First-principles data

SnMo3Se8 (space group R-3) was studied in MACE-MPA-0 (machine-learned potential), where its C$_{44}$ equals 52.65 GPa, its Poisson's ratio from the Hill-averaged bulk and shear moduli equals 0.270, its polycrystalline longitudinal sound velocity equals 4.552 km s⁻¹, its shear sound speed (polycrystalline) equals 2.557 km s⁻¹ and its Debye temperature from elastic constants equals 307.0 K.

Within PET-OMat-S (machine-learned potential), Sr$_2$Ca$_2$Sb$_2$S (space group I4/mmm) is found to have a C$_{44}$ of 17.46 GPa, a Poisson's ratio from the Hill-averaged bulk and shear moduli of 0.228, a polycrystalline longitudinal sound velocity of 4.284 km s⁻¹, a shear sound speed (polycrystalline) of 2.542 km s⁻¹ and a Debye temperature from elastic constants of 260.5 K.

Within rVV10, Ge$_2$Sb$_2$Se$_5$ (space group R3m) is found to have a C$_{44}$ of 8.46 GPa and a Poisson's ratio from the Hill-averaged bulk and shear moduli of 0.329.

CsRbZnSe (space group F-43m) was studied in DFT (PBEsol), where its C$_{44}$ equals 12.18 GPa, its Poisson's ratio from the Hill-averaged bulk and shear moduli equals 0.284, its polycrystalline longitudinal sound velocity equals 2.508 km s⁻¹, its shear sound speed (polycrystalline) equals 1.376 km s⁻¹ and its Debye temperature from elastic constants equals 139.7 K.

Within PET-OMat-S (machine-learned potential), In3Al2P3Sb2 (space group R3m) is found to have a C$_{44}$ of 24.35 GPa, a Poisson's ratio from the Hill-averaged bulk and shear moduli of 0.279, an estimated Vickers hardness (empirical correlation) of 4.050 GPa, a polycrystalline longitudinal sound velocity of 4.466 km s⁻¹, a shear sound speed (polycrystalline) of 2.472 km s⁻¹ and a Debye temperature from elastic constants of 270.6 K.

TiAu5 (space group P-62m) was studied in PET-OMat-S (machine-learned potential), where its C$_{44}$ equals 28.41 GPa, its Poisson's ratio from the Hill-averaged bulk and shear moduli equals 0.380, its polycrystalline longitudinal sound velocity equals 3.389 km s⁻¹, its shear sound speed (polycrystalline) equals 1.489 km s⁻¹ and its Debye temperature from elastic constants equals 192.8 K.

Within PET-MAD-S 1.6 (machine-learned potential), BaYPd$_2$Ga$_2$ (space group P$\bar{3}$m1) is found to have a C$_{44}$ of 19.00 GPa, a Poisson's ratio from the Hill-averaged bulk and shear moduli of 0.348, a polycrystalline longitudinal sound velocity of 3.655 km s⁻¹, a shear sound speed (polycrystalline) of 1.763 km s⁻¹ and a Debye temperature from elastic constants of 206.3 K.

Within PET-OMat-S (machine-learned potential), BaZnAg$_3$ (space group I4mm) is found to have a C$_{44}$ of 13.31 GPa, a Poisson's ratio from the Hill-averaged bulk and shear moduli of 0.382, a polycrystalline longitudinal sound velocity of 3.007 km s⁻¹, a shear sound speed (polycrystalline) of 1.312 km s⁻¹ and a Debye temperature from elastic constants of 151.1 K.

Ir4CuAl3 (space group P4/mmm) was studied in MACE-MPA-0 (machine-learned potential), where its C$_{44}$ equals 134.7 GPa, its Poisson's ratio from the Hill-averaged bulk and shear moduli equals 0.309, its polycrystalline longitudinal sound velocity equals 5.364 km s⁻¹, its shear sound speed (polycrystalline) equals 2.818 km s⁻¹ and its Debye temperature from elastic constants equals 394.0 K.

RuNiP (space group P$\bar{6}$2m) was studied in MACE-MPA-0 (machine-learned potential), where its C$_{44}$ equals 84.80 GPa, its Poisson's ratio from the Hill-averaged bulk and shear moduli equals 0.353, its polycrystalline longitudinal sound velocity equals 6.123 km s⁻¹, its shear sound speed (polycrystalline) equals 2.918 km s⁻¹ and its Debye temperature from elastic constants equals 429.4 K.

ZrNbVN$_3$ (space group P$\bar{3}$m1) was studied in SevenNet-l3i5 (machine-learned potential), where its C$_{44}$ equals 92.76 GPa, its Poisson's ratio from the Hill-averaged bulk and shear moduli equals 0.300, its polycrystalline longitudinal sound velocity equals 7.587 km s⁻¹, its shear sound speed (polycrystalline) equals 4.057 km s⁻¹ and its Debye temperature from elastic constants equals 615.8 K.

Within PET-OMat-S (machine-learned potential), CuCdSn$_2$Sb$_4$ (space group I$\bar{4}$) is found to have a C$_{44}$ of 16.39 GPa, a Poisson's ratio from the Hill-averaged bulk and shear moduli of 0.365, a polycrystalline longitudinal sound velocity of 3.173 km s⁻¹, a shear sound speed (polycrystalline) of 1.462 km s⁻¹ and a Debye temperature from elastic constants of 152.7 K.

Within MACE-MPA-0 (machine-learned potential), Nb7Pt (space group P4/mmm) is found to have a C$_{44}$ of 34.46 GPa, a Poisson's ratio from the Hill-averaged bulk and shear moduli of 0.388, a polycrystalline longitudinal sound velocity of 5.202 km s⁻¹, a shear sound speed (polycrystalline) of 2.225 km s⁻¹ and a Debye temperature from elastic constants of 286.6 K.

Within PET-OMAD-S (machine-learned potential), Sr$_3$Cu$_2$Mg$_2$P$_4$ (space group P$\bar{3}$m1) is found to have a C$_{44}$ of 44.23 GPa, a Poisson's ratio from the Hill-averaged bulk and shear moduli of 0.212, a polycrystalline longitudinal sound velocity of 5.445 km s⁻¹, a shear sound speed (polycrystalline) of 3.291 km s⁻¹ and a Debye temperature from elastic constants of 391.6 K.

Ca2AuCuP2 (space group P-6m2) was studied in SevenNet-0 (machine-learned potential), where its C$_{44}$ equals 19.30 GPa, its Poisson's ratio from the Hill-averaged bulk and shear moduli equals 0.364, its polycrystalline longitudinal sound velocity equals 4.372 km s⁻¹, its shear sound speed (polycrystalline) equals 2.019 km s⁻¹ and its Debye temperature from elastic constants equals 249.7 K.

Sc$_6$RuP$_2$ (space group P$\bar{6}$2m) was studied in PET-OMat-S (machine-learned potential), where its C$_{44}$ equals 57.85 GPa, its Poisson's ratio from the Hill-averaged bulk and shear moduli equals 0.331, its polycrystalline longitudinal sound velocity equals 5.633 km s⁻¹, its shear sound speed (polycrystalline) equals 2.830 km s⁻¹ and its Debye temperature from elastic constants equals 352.4 K.